First-principles data

Task: estimate the SG4 result for hexagonal Zr2ZnN (space group #194).
Answer: V/N 15.9 Å^3/atom